Simulation summary

Formula  Symmetry  Case  Functional  Remark  Formation enthalpy [eV/atom]
Hf₂Pt₂Se₅Te₃  Pm, #6  -  PET-OMat-S (machine-learned potential)  doubtful: it includes the strain energy of another functional's geometry  -0.7
ScTa₂In₄  I4/mmm, #139  -  PET-MAD-S 1.6 (machine-learned potential)  -  -0.1
Ta₃Ir₄Al  P4/mmm, #123  -  WC  doubtful: it includes the strain energy of another functional's geometry  -0.7
AgIn2Br7  R-3m  -  DFT (r2SCAN)  -  -0.7
In₄NP₂Sb  P3m1, #156  P3m1 configuration, 10% heteroatomic pairs  DFT (LDA)  doubtful: it includes the strain energy of another functional's geometry  0.0
LuYAl6  P4/mmm  -  DFT (r2SCAN)  -  -0.4
CdMnSn  P4/nmm  -  DFT (PBEsol)  not the ground state  0.1
MoCu  R-3m  -  PET-OMAD-S (machine-learned potential)  -  0.3
CoAlNO  Pmc2₁, #26  -  hybrid DFT (HSE06)  not the ground state  -1.6
Ti₅W₄Ir  P4/mmm, #123  -  DFT (LDA)  doubtful: it includes the strain energy of another functional's geometry  -0.2
Zr3Fe2Au  P4/mmm  -  PET-OMat-S (machine-learned potential)  -  -0.3
lead pyrotantalate  C2/m, #12  -  hybrid DFT (HSE06)  -  -2.3
Mg₅PbSSe₅  R3, #146  -  PET-MAD-S 1.6 (machine-learned potential)  -  -1.3
Pb₂SnS₂Te  P3̄m1, #164  -  DFT (PBEsol)  -  -0.4
Co₃Ru₂Cu₂  C2/m, #12  -  MACE-MPA-0 (machine-learned potential)  -  0.2
RbIn3I4  Cmmm  -  DFT (r2SCAN)  -  -0.9